DFT results

Crystal & Space group & Case & Method & Remark & Result \\
\hline
ZrHfCSb & P-3m1, No. 164 & - & SG4 & - & near-Fermi-level density of states (DOS, window half-width ≈ 0.4 eV) 0.469 states/eV per atom \\
CdRbSbBr3Cl3 & P1, No. 1 & - & DFT (PBEsol) & - & G_VRH 4.44 GPa; Hill-averaged Young's modulus 11.93 GPa; ω_max(Γ) of the simulation cell 227.8 1/cm; RbCdSbCl6–RbCdSbBr6 mixing energy (P312 endmembers as reference) -0.281 meV atom⁻¹; νH 0.343; isotropic aggregate VP 2.282 km s⁻¹ \\
PbSiGe6 & I-4, No. 82 & - & GFN1-xTB (tight binding) & - & bulk modulus K 66 GPa \\
AgAuMgBa & R3m, No. 160 & Mg_Au (q = 0) center, 32-atom supercell & r2SCAN meta-GGA & - & near-Fermi-level density of states (DOS, window half-width ≈ 0.4 eV) 0.485 states/eV per atom \\
Mo2Zn & P-3m1 & (10-10) surface, 15.3 Å film & HSE06 hybrid DFT & - & work function 3.83 eV \\
Ir2CaSiGe & I4mm, No. 107 & V_Ir (q = 0) center, relative to the pure elements, supercell of 25 atoms & DFT (PBEsol) & - & formation enthalpy 1.96 eV \\
BiYO2I2 & P4mm, No. 99 & 2D sheet, N = 2 layers & r2SCAN+D3(BJ) & doubtful & ionization potential 6.50 eV \\
Al4Zn4Mg5 & I4/m, No. 87 & (1 0 1) surface, t_film = 7.6 Å & r2SCAN meta-GGA & - & E_surf 0.89 J/m^2 \\
MoTa3 & - & (100) slab, roughly 9 Å in thickness, a {110} face of the cubic parent, outermost molybdenum substituted with chromium & HSE06 hybrid DFT & - & work function 4.74 eV \\
Al2S2Se & C2/m & - & PET-MAD-S 1.6+D3(BJ) (machine-learned potential) & - & G_VRH 22.31 GPa; Hill-averaged Young's modulus 55.61 GPa; νH 0.247 \\
La2Rh2Pd4B & P4/mmm & neutral Pd vacancy (13-fold site), 36-atom cell & r2SCAN meta-GGA & - & near-Fermi-level density of states (DOS, window half-width ≈ 0.4 eV) 0.190 states/eV per atom \\
Pd3NiCu2 & P4/mmm & (110) surface, 6.2 Å film & DFT (PBEsol) & - & average nearest-neighbour interatomic distance 2.524 Å; height difference between the highest and lowest nuclei in the film 4.119 Å; shortest interatomic contact 2.491 Å \\
Mn3Hf2Ge & P63/mmc, No. 194 & - & HSE06 hybrid DFT & - & calculated VBM–CBM gap 0.00 eV \\
Al3Au2Ba & C2/m, No. 12 & (1 1 0) surface, t_film = 4.2 Å & r2SCAN meta-GGA & - & work function 2.53 eV \\
KInSe & Cmcm & (001) surface, 13.0 Å film & HSE06 hybrid DFT & - & CBM depth below vacuum 2.77 eV \\
Ni5Ge & Cmmm, No. 65 & (0 1 0) surface, t_film = 15.5 Å & DFT (PBEsol) & - & E_surf 2.70 J/m^2 \\
LaRh2B2N & I4/mmm & (100) surface, 9.7 Å film & r2SCAN+rVV10 & - & near-Fermi-level density of states (DOS, window half-width ≈ 0.2 eV) 0.255 states/eV per atom \\
NbInO4 & P2/c, No. 13 & As_Nb center, 1 out of 4 & DFT (PBEsol) & - & calculated largest energy gap near the Fermi level 2.761 eV; calculated E_LUMO − E_HOMO 2.761 eV \\
SrW2O6 & C2/m & neutral O vacancy (site 1 of 2), 27-atom cell & DD-r2SCANH & - & calculated largest energy gap near the Fermi level 2.084 eV; calculated E_LUMO − E_HOMO 2.084 eV \\
TaCl3Br & Immm, No. 71 & V_Br (q = 0) center, 30-atom supercell & rVV10 & - & total spin magnetic moment of the cell 1 Bohr magnetons; largest local magnetic moment (spin contribution) 0.186 Bohr magnetons \\
RuCr3 & P4/mmm, No. 123 & - & SevenNet-l3i5 (machine-learned potential) & doubtful: it relaxed to a cell whose proportions differ from the given one's by over 8% & mean atomic volume 12.5 Å^3/atom \\
PdPt8 & I4/mmm, No. 139 & - & r2SCAN meta-GGA & - & near-Fermi-level density of states (DOS, window half-width ≈ 0.2 eV) 1.764 states/eV per atom \\
SiO2 & P1, No. 1 & Nb_Si center (site 2 of 4), dopant: Nb, 5% & DFT (PBEsol) & - & total spin magnetic moment of the cell 1 Bohr magnetons \\
IrBaSO & P21/m, No. 11 & - & HSE06 hybrid DFT & - & near-Fermi-level density of states (DOS, window half-width ≈ 0.4 eV) 0.294 states/eV per atom \\
L12 PuPd3 & Pm-3m & (111) surface, 7.0 Å film & DFT (PBEsol) & - & near-Fermi-level density of states (DOS, window half-width ≈ 0.2 eV) 6.035 states/eV per atom \\
Pd6ScLa & P4/mmm, No. 123 & V_Sc (q = 0) center, 32-atom supercell & r2SCAN-L & - & near-Fermi-level density of states (DOS, window half-width ≈ 0.4 eV) 0.655 states/eV per atom \\
AgCuCa2Te2F2 & P-4m2, No. 115 & - & SOGGA & - & electron band mass 0.21 m_0 \\
AgF3 & Pnma & (001) surface, 8.4 Å film & DFT (PBEsol) & - & E_surf 0.37 J/m^2 \\
VMo3Te8 & P-6m2, No. 187 & - & r2SCAN+rVV10 & - & largest local magnetic moment (spin contribution) 1.235 Bohr magnetons \\
Pt2PdTe3Se3 & P31m & - & DFT-LDA & doubtful: it includes the strain energy of another functional's geometry & ΔHf -0.39 eV/atom \\
Ta5W3 & R32 & - & MS-B86bl & - & near-Fermi-level density of states (DOS, window half-width ≈ 0.4 eV) 0.969 states/eV per atom; mixing energy relative to W and Ta in the Pm-3n structure 12.42 meV atom⁻¹ \\
In6Ga12As3BiSb14 & P31m & - & r2SCAN meta-GGA & - & a 7.571 Å; c 21.77 Å \\